* adsorbed Si2H6 on Mo(110) with preadsorbed I at 5.3 atoms/nm², 1.12 nm² cell: RPBE//rev-vdW-DF2 (remark: the same calculation in rev-vdW-DF2 missed its lab check on clean surfaces; an adsorbed state may be short-lived; only a state on top of the layer, and a chemisorbed one may have been missed; it may split as it lands) energy of adsorption (negative = exothermic) 0.16 eV
* SiH3Cl on silicon-terminated tetragonal WSi2(112) with a pre-existing CH3 coverage of 4.8 per nm², 1.24 nm² cell: r2SCAN+rVV10//rev-vdW-DF2 (remark: the same calculation in rev-vdW-DF2 missed its lab check on clean surfaces) energy of adsorption (negative = exothermic) -0.25 eV, adsorption energy penalty vs. the clean surface (positive = weaker binding) 0.10 eV
* GaMe3 adsorbed on bare α-Al2O3(1-102), coverage 0.82 per nm², intact: r2SCAN+rVV10 (remark: not checked against measurements) adsorption energy, defined as E(adsorbate/surface) − E(surface) − E(free adsorbate) -1.85 eV
* SiMe4 adsorbed on α-cristobalite SiO2(101) with 4.9 F per nm², coverage 0.61 per nm², intact: RPBE-D3//r2SCAN+rVV10 (remark: not checked against measurements) adsorption energy, defined as E(adsorbate/surface) − E(surface) − E(free adsorbate) -0.35 eV